Calculated properties

r²SCAN predicts that NbCu₂Au₁₅In₂(32-1) surface in C2/m, #12 has a vacuum work function of 4.94 eV.
r²SCAN gives the (10-13) surface of Pt2B in P63/mmc a vacuum work function of 5.21 eV.
r²SCAN gives spinel LiTi₂O₄(310) surface a vacuum work function of 3.34 eV.
r²SCAN gives the (110) surface of L12 Cu3Au in Pm-3m a vacuum work function of 4.60 eV.
r²SCAN gives Ti₇WRu₆(21-30) surface in R-3, #148 a vacuum work function of 3.84 eV.
r2SCAN+rVV10 gives the (001) surface of Ta2WTe in P4/nmm a vacuum work function of 3.98 eV.
r²SCAN predicts that the (112) surface of NbPt in Pmmn has a vacuum work function of 4.52 eV.
r²SCAN gives HfZnAlGe(110) surface in Pmmm, #47 a vacuum work function of 4.25 eV.
r2SCAN+rVV10 gives Rb₂PtGe₂(001) surface in P-1, #2 a vacuum work function of 1.78 eV.
r²SCAN predicts that the (100) surface of CaGa4 in C2/m has a vacuum work function of 3.93 eV.
r2SCAN+rVV10 predicts that ErZrNi(010) surface in Pnma, #62 (treated as non-magnetic) has a vacuum work function of 3.62 eV.
r²SCAN predicts that CsTa₃MoSi₈N₁₆(010) surface in Pmm2, #25 has a vacuum work function of 0.88 eV.
r²SCAN gives La₃CSb(21-30) surface in P6₃/mmc, #194 a vacuum work function of 2.85 eV.
r²SCAN predicts that NiPbBi₂(101) surface in Pnma, #62 (treated as non-magnetic) has a vacuum work function of 3.79 eV.
r²SCAN predicts that AcAl₂(211) surface in Fd-3m, #227 has a vacuum work function of 3.16 eV.
r²SCAN gives the (10-11) surface of Ru3Be in P63/mmc a vacuum work function of 4.73 eV.
r²SCAN predicts that V₂Re(105) surface in I4/mmm, #139 has a vacuum work function of 4.33 eV.
r²SCAN predicts that Li₂Nd₂Ge₃(011) surface in Cmcm, #63 has a vacuum work function of 3.16 eV.
r²SCAN gives the (110) surface of PdAgAu in Imm2 a vacuum work function of 4.95 eV.
r2SCAN+rVV10 predicts that tantalum trisulphide(10-3) surface in P2₁/m, #11 has a vacuum work function of 4.98 eV.
r²SCAN predicts that ScRh₂Ga(100) surface in Fm-3m, #225 has a vacuum work function of 3.67 eV.
r²SCAN gives L11 NiCu(02-21) surface a vacuum work function of 4.69 eV.
r²SCAN gives Re₅B₂P(111) surface in I4/mcm, #140 a vacuum work function of 4.79 eV.
LDA gives the (110) surface of Y2PdAu3 in P4mm a vacuum work function of 3.94 eV.
r²SCAN gives Ti₅Nb₄Pt₆B₁₈(0001) surface in R-3m, #166 a vacuum work function of 5.51 eV.
r²SCAN gives SrCo₂Al₉(10-11) surface in P6/mmm, #191 (treated as non-magnetic) a vacuum work function of 3.71 eV.
r²SCAN predicts that the (0001) surface of Au2Al3O6 in P-62m has a vacuum work function of 5.80 eV.
r²SCAN gives L12 Pt₃Sn(110) surface in Pm-3m, #221 a vacuum work function of 4.92 eV.
PBEsol predicts that Ta₂ReZn(111) surface in Fm-3m, #225 has a vacuum work function of 4.34 eV.
r2SCAN+rVV10 gives Rh₉As₈(111) surface in Fm-3m, #225 a vacuum work function of 4.68 eV.
r²SCAN gives Ni₂₀GaGe₂B₆(311) surface in Fm-3m, #225 (treated as non-magnetic) a vacuum work function of 4.86 eV.
r²SCAN predicts that ScIrZn(130) surface in Cmcm, #63 has a vacuum work function of 3.89 eV.